SBr4 in Ama2 by r2SCAN+rVV10 → hole effective mass along a 0.63 m0, effective mass of holes in the c direction 3.0 m0, hole effective mass along [010] 24 m0
BeCl5Rb3 in I4/mcm, No. 140 by r2SCAN+rVV10 → m* of holes parallel to the (001) plane 4.1 m0, effective mass of holes in the c direction 2.7 m0
BaCuNaO2 in P2/c, No. 13 by r2SCAN → hole effective mass along a direction 14° from [10−1] 1.6 m0, hole effective mass along a direction 7° from [101] 16 m0, hole effective mass along [010] 17 m0
C28H30N4O14S2 in P-1, No. 2 by r2SCAN+rVV10 → hole effective mass along a direction 7° from [110] 19 m0, hole mass 19° off the c-axis 34 m0
AlBaCl5 in C2/c, No. 15 by r2SCAN+rVV10 → effective hole mass along a direction tilted 14° from the normal to the b–c plane 6.2 m0, hole mass 14° off the c-axis 18 m0, hole effective mass along [010] 22 m0
C6H4Br2S in P2_1/c, No. 14 by r2SCAN+rVV10 → hole effective mass along a 1.1 m0, hole effective mass along [010] 4.1 m0
BaLa2Te4 in Pnma, No. 62 by r2SCAN+rVV10 → hole effective mass along a 0.39 m0, hole effective mass along [010] 1.0 m0, effective mass of holes in the c direction 1.3 m0
AuNpO8Te2 in C2/m, No. 12 by r2SCAN+rVV10 → hole effective mass at 9 degrees from the direction perpendicular to the ab plane 3.8 m0, hole effective mass along [010] 7.7 m0, hole effective mass at 9° from the a axis 13 m0
Cl6InK2V in P-1, No. 2 by r2SCAN+U+rVV10 → hole effective mass at 7° from the a axis 0.57 m0, hole effective mass at 26 degrees from the direction perpendicular to the ab plane 1.3 m0, effective hole mass at 10 degrees from the direction perpendicular to the a–c plane 1.5 m0
Ba6O5Se in C2/m, No. 12 by r2SCAN → effective hole mass mh parallel to [10−1] 0.42 m0, effective hole mass mh parallel to [101] 6.0 m0, hole effective mass along [010] 9.9 m0
AcB2O6Y in C2/c, No. 15 by r2SCAN → hole effective mass along [010] 1.3 m0, effective hole mass mh parallel to [101] 1.4 m0, hole effective mass along a direction 15° from [10−1] 7.5 m0
KBaI2Br in Cmcm by r2SCAN+rVV10 → effective mass of holes in the c direction 1.7 m0, hole effective mass along a 2.7 m0, hole effective mass along [010] 4.1 m0
Na2S6Sb2U in C2/m, No. 12 by r2SCAN+rVV10 → hole effective mass along [010] 1.3 m0, hole effective mass at 2° from the a axis 3.6 m0
AgBa2LiO4 in P4/mmm, No. 123 by r2SCAN → m* of holes parallel to the (001) plane 2.1 m0, effective mass of holes in the c direction 1.6 m0
Ca2F9PbRb3 in P-3m1, No. 164 by r2SCAN → m* of holes parallel to the (001) plane 16 m0, effective mass of holes in the c direction 39 m0
Cl6CsSnTi in C2, No. 5 by r2SCAN+U+rVV10 → hole effective mass along [010] 5.4 m0, effective hole mass along a direction tilted 9° from the normal to the b–c plane 9.7 m0
F4SnZn in P-1, No. 2 by r2SCAN → mh* (11° from b) 0.83 m0, hole effective mass at 9° from the a axis 1.8 m0, hole effective mass at 9 degrees from the direction perpendicular to the ab plane 13 m0
CuO4S in P-1, No. 2 by r2SCAN → hole effective mass along a direction 11° from [101] 1.8 m0, hole effective mass along a direction 20° from [1−10] 3.2 m0, hole effective mass along a direction 13° from [11−1] 4.3 m0
CuLuPbS3 in Cmcm, No. 63 by r2SCAN → hole effective mass along a 0.96 m0, hole effective mass along [010] 2.2 m0, effective mass of holes in the c direction 2.9 m0
CsAtF2 in R-3m by r2SCAN → m* of holes parallel to the (001) plane 2.1 m0, effective mass of holes in the c direction 34 m0
BrCl6Os in C2/c, No. 15 by r2SCAN+rVV10 → hole effective mass along a direction 11° from [101] 6.8 m0, hole effective mass along [010] 21 m0, hole effective mass along a direction 8° from [10−1] 26 m0
C5H5Cl2N3 in Iba2 by r2SCAN+rVV10 → hole effective mass along [010] 1.4 m0, effective mass of holes in the c direction 6.0 m0, hole effective mass along a 14 m0
CrF6Ra2 in Cmce, No. 64 by r2SCAN+U → hole effective mass along [010] 5.3 m0, effective mass of holes in the c direction 6.0 m0
KBaMnO4 in Pnma by r2SCAN+U → hole effective mass along [010] 3.0 m0, hole effective mass along a 4.9 m0, effective mass of holes in the c direction 5.2 m0
alpha-F2Kr by r2SCAN+rVV10 → m* of holes parallel to the (001) plane 4.7 m0, effective mass of holes in the c direction 2.3 m0
In2Mo2O7(SeO3)2·H2O in C2/c, No. 15 by r2SCAN → hole effective mass at 19° from the a axis 7.7 m0, hole effective mass along [010] 8.3 m0, hole effective mass at 19 degrees from the direction perpendicular to the ab plane 9.5 m0
AlBH3NaO10P2 in C2/c, No. 15 by r2SCAN → hole effective mass at 2 degrees from the direction perpendicular to the ab plane 5.5 m0, hole effective mass along [010] 8.0 m0, hole effective mass at 2° from the a axis 20 m0
DyHoK2Se4 in P2/m, No. 10 by r2SCAN+rVV10 → hole effective mass along [010] 0.50 m0, hole effective mass along a 0.50 m0, out-of-plane hole effective mass (⊥ ab) 3.0 m0
As2Na3Tl in Ibam, No. 72 by r2SCAN+rVV10 → hole effective mass along [010] 1.1 m0, hole effective mass along a 1.2 m0, effective mass of holes in the c direction 1.6 m0
O12P4V in Pbcn, No. 60 by r2SCAN+U → effective mass of holes in the c direction 5.0 m0
F6KLiSn in P-31c, No. 163 by r2SCAN → m* of holes parallel to the (001) plane 50 m0
NaLiZnS2 in P3m1 by r2SCAN → m* of holes parallel to the (001) plane 1.3 m0, effective mass of holes in the c direction 6.6 m0